Simulation summary

* gallium zinc oxide (amorphous, 5 Ga per 1 Zn), Ga atom (bonded to 4 O; 3.34 Å from the defect) at an O vacancy holding two H (charge +2; as one H on metal and a hydroxyl; the missing O was bonded to 3 Ga; nearest metals Ga at 1.8 Å, Ga at 1.8 Å, Ga at 2.5 Å, Ga at 3.3 Å and Ga at 3.4 Å): LAK on r2SCAN geometries (remark: such values missed their lab check; a learned potential made the glass) ⁷¹Ga quadrupole coupling constant (C_Q) 25.8 MHz
* amorphous Ga-Zn oxide (Ga:Zn = 2:1), Ga atom (bonded to 4 O; 3.87 Å from the defect) at an O vacancy holding one H (charge -1; as H on metal; the missing O was bonded to 3 Ga; nearest metals Ga at 1.7 Å, Ga at 1.8 Å, Ga at 2.2 Å, Zn at 2.9 Å and Ga at 3.1 Å): HSE06 on r2SCAN geometries (remark: such values missed their lab check; a learned potential made the glass; metals trap two of the electrons) ⁷¹Ga quadrupole coupling constant (C_Q) 22.1 MHz